Calculated properties

Crystal	System	Functional	Remark	Result
H2NCH2CH2NH2-assisted aqueous reaction SiF3-NHSiH3 + H2O (Si–N cleavage, silicon nitride cluster model)	3 further explicit waters, etchant at 1 mol/L, associative path	PBE0-D3(BJ)/SMD//B3LYP-D4	this method missed its lab check; another path, with a much lower barrier, may be taken instead; ωB97M-V's Si-N barriers are far below those from measured etch rates	Gibbs free energy barrier at 25 °C (largest rise from the reactants or any preceding minimum) 40.3 kJ mol⁻¹; log10(k_Eyring/s⁻¹) per bond at 25 °C with 1 mol/L etchant 5.7
the aqueous cleavage of the Si-N bond of Si(OH)3-NH2 (a cluster model of silicon nitride) by water (helped by NH4⁺)	3 further explicit waters, etchant at 1 mol/L, associative path	ωB97M-V/C-PCM//B3LYP-D4	this method missed its lab check; ωB97M-V's Si-N barriers are far below those from measured etch rates	Gibbs free energy barrier at 25 °C (largest rise from the reactants or any preceding minimum) 41.4 kJ mol⁻¹; log10(k_Eyring/s⁻¹) per bond at 25 °C with 1 mol/L etchant 5.5
aqueous Si–Sn oxidation reaction between H2O2 and the SiH2(OH)–SnH3 molecular cluster model of SiGeSn	3 further explicit waters, etchant at 1 mol/L, multistep oxidation	ωB97M-V/SMD//B3LYP-D4	this method missed its lab check; a lower path may exist	Gibbs free energy barrier at 25 °C (largest rise from the reactants or any preceding minimum) 82.4 kJ mol⁻¹; log10(k_Eyring/s⁻¹) per bond at 25 °C with 1 mol/L etchant -1.7; decimal logarithm of the second-order Eyring rate coefficient per bond in dm³ mol⁻¹ s⁻¹ at 25 °C and infinite dilution -1.7
aqueous cleavage of the Si-O bond of SiF-O at a corner of the cage Si4O6, whose other corners bear H (a cluster model of SiO2) by H3PO4	3 further explicit waters, etchant at 1 mol/L, an alternative to the lowest path found, associative path	PBE0-D3(BJ)/SMD//B3LYP-D4	this method missed its lab check	Gibbs free energy barrier at 25 °C (largest rise from the reactants or any preceding minimum) 37.5 kJ mol⁻¹
the aqueous cleavage of the Ga-O bond of [Ga(OH)3-OSi(OH)3]⁻ (a cluster model of a silicate of Ga) by HCl	3 further explicit waters, etchant at 1 mol/L, its parts already together, a path on which the metal first binds the new group	ωB97M-V/C-PCM//B3LYP-D4	this method missed its lab check; the metal has fewer neighbors than in many solids, so may react far more easily than its film; the metal may hold too few waters; ωB97M-V's barriers on metals are below measured ones; forms with a further bridge, which can be much lower, were left out	Gibbs free energy barrier at 25 °C (largest rise from the reactants or any preceding minimum) 39.3 kJ mol⁻¹; base-10 logarithm of the per-bond Eyring rate in s⁻¹ at 25 °C and a pre-associated etchant concentration of 1 mol L⁻¹ 5.9
H3O⁺-promoted hydrolysis of the Si–N bond of the Si3N4 model cluster Si(NH2)2F-NHSiH3 in water	3 further explicit waters, etchant at 1 mol/L, associative path	r2SCAN-D4/SMD//B3LYP-D4	this method missed its lab check; probably overstates the barrier, as another protonated group would leave first; ωB97M-V's Si-N barriers are far below those from measured etch rates	Gibbs free energy barrier at 25 °C (largest rise from the reactants or any preceding minimum) 26.3 kJ mol⁻¹; log10(k_Eyring/s⁻¹) per bond at 25 °C with 1 mol/L etchant 8.2
aqueous Ge(OH)3-SiH3 + HF reaction (Ge–Si cleavage, SiGe cluster model)	3 further explicit waters, etchant at 1 mol/L, associative path	ωB97M-V/C-PCM//B3LYP-D4	this method missed its lab check; ωB97M-V's barriers for Ge and SiGe are far above those from measured etch rates	Gibbs free energy barrier at 25 °C (largest rise from the reactants or any preceding minimum) 183.4 kJ mol⁻¹; log10(k_Eyring/s⁻¹) per bond at 25 °C with 1 mol/L etchant -19.3
aqueous cleavage of the Si-N bond of Si(SiH3)(NH2)2-NHSiH3 (a cluster model of silicon-rich nitride) by HF with H3O⁺	3 further explicit waters, etchant at 1 mol/L, its parts already together, associative path	ωB97M-V/C-PCM//B3LYP-D4	this method missed its lab check; probably overstates the barrier, as another protonated group would leave first; ωB97M-V's Si-N barriers are far below those from measured etch rates	Gibbs free energy barrier at 25 °C (largest rise from the reactants or any preceding minimum) 45.2 kJ mol⁻¹; base-10 logarithm of the per-bond Eyring rate in s⁻¹ at 25 °C and a pre-associated etchant concentration of 1 mol L⁻¹ 4.9